Calculated properties

At the hybrid DFT (HSE06) level, monoclinic Cr2Ag2SbS6 [C2/m] shows a maximum local spin moment of 2.972 μ_B.
According to DFT (PBEsol), the point defect C_N (site 1 of 3) in hexagonal ZrNb5N6 [P-6m2] (1 of 24 replaced) has a substitution energy E_sub of 1.70 eV.
According to r2SCAN+D3(BJ)-ATM, the cubic Pd2P (111) surface [Fm-3m] (19.6 Å thick) has a vacuum work function of 4.35 eV.
According to HSE12+SOC, the tetragonal BaAlSiF (101) surface [P4/nmm] (11.5 Å thick) (remark: doubtful: it includes the strain energy of another functional's geometry) has a surface energy σ of 0.62 J/m².
According to TM, the point defect Ir_Rh (next to 1 P) in tetragonal Rh2Ni2AsP [P4mm] (1 of 8 replaced) has a DOS within ~0.4 eV of EF of 0.222 states/eV per atom.
At the PET-OMat-S (machine-learned potential) level, the hexagonal KZnSb (11-20) surface [P-6m2] (9.0 Å thick) shows a surface energy σ of 0.34 J/m².
According to DFT (r2SCAN), a neutral Ge-on-Si antisite (site 2 of 2) in SnGe3Si [Cm] (30-atom cell, from the pure elements) has an energy of formation of -0.12 eV.
According to SOGGA, tetragonal BaMn2Ge2 [I4/mmm] has a net spin moment of 0.85 μB/atom.